crystal	symmetry	system	method	remark	result
wurtzite ZnO	P63mc	Al on Zn's site next to Cu on Zn's site, charge 0, atom: O with 1 Al at 1.75 Å and 2 Zn at 1.96 to 1.97 Å, 1.7 Å from the defect	PBEsol ΔSCF on r2SCAN geometries	such values missed their lab check	O 1s core-electron binding energy shift (ΔCEBE) relative to the pristine lattice -0.12 eV
α-Ga₂O₃:Ti (R-3c) with Ti_Ga on 3.12% of Ga sites, 1.3×10²¹ cm⁻³	-	periodic array of neutral dopants, undoped r2SCAN lattice, site symmetry 1, no SOC	DFT-r2SCAN	the same calculation in HSE06 missed its lab check; another form is close in energy, and other methods may prefer it; dopant states pin the Fermi level, so the carrier count is an estimate	theoretical doping-induced change in the separation of the host-like conduction and valence band edges 0.121 eV